{"compound": "Sc₇Co₂S₂", "space_group": "Imm2, orthorhombic", "method": "DFT (PBEsol)", "frequency of the lowest Γ-point optical mode (negative values denote imaginary frequencies) [cm⁻¹]": 87.84}
{"compound": "rhombohedral lanthanum gallate", "method": "DFT-LDA", "heat of formation [eV atom⁻¹]": -3.0}
{"compound": "MgIrAgIn", "space_group": "F-43m", "system": "neutral Ir vacancy, 32-atom cell, from the pure elements", "method": "r2SCAN meta-GGA", "remark": "doubtful", "formation enthalpy [eV]": 0.2}
{"compound": "Ca₅Zn₄Ga", "space_group": "P4/mmm, tetragonal", "method": "DFT (PBEsol)", "density of states within about 0.2 eV of the Fermi energy [states/eV per atom]": 0.629}
{"compound": "Fe₉PtNi₂", "space_group": "P4/mmm, tetragonal", "method": "DFT (PBEsol)", "unit cell dimension a [Å]": 3.921, "lattice constant c [Å]": 9.035}
{"compound": "Cs₄CdNi₃F₁₂", "space_group": "R3̄m, rhombohedral", "system": "neutral Va_Cs center (site 1 of 2), supercell of 40 atoms", "method": "DFT (PBEsol)", "total magnetization of the cell [μB]": 13, "largest local spin magnetic moment μ_spin [μB]": 1.811}
{"compound": "YAgPd₆O₈", "space_group": "Pm3̄, cubic", "system": "neutral Pdᵢ center, pure-element reservoirs, 32-atom supercell", "method": "PET-OMat-S (machine-learned potential)", "formation enthalpy [eV]": 2.7}
{"compound": "Ir₅Rh₄", "space_group": "Immm, orthorhombic", "system": "(001) facet, 17.1-Å-thick slab", "method": "r2SCAN+D3(BJ)-ATM+SOC", "E_vac − EF [eV]": 5.4}
{"compound": "vanadium (V)", "space_group": "Im3̄m, cubic", "system": "As_V center, 1 out of 32", "method": "DFT (PBEsol)", "density of states within about 0.4 eV of the Fermi energy [states/eV per atom]": 1.487}
{"compound": "HfTiSi", "space_group": "P4/nmm, tetragonal", "method": "DFT (PBEsol)", "elastic constant C33 [GPa]": 312.8, "elastic constant C44 [GPa]": 95.20, "Poisson's ratio (Voigt–Reuss–Hill average)": 0.297}
{"compound": "Mo4Se7S", "space_group": "R3m", "method": "SevenNet-l3i5+D3(BJ) (machine-learned potential)", "cell volume per atom [Å³/atom]": 20}
{"compound": "Ba₂LaRuO₆", "space_group": "R3̄, rhombohedral", "system": "Ga_Ru center, 1 out of 4", "method": "r2SCAN meta-GGA", "remark": "not the ground state", "unit cell dimension a [Å]": 6.075, "lattice constant c [Å]": 14.69, "mean dopant–neighbour distance over the 6 closest atoms [Å]": 2.004, "volume change per atom [%]": -0.264}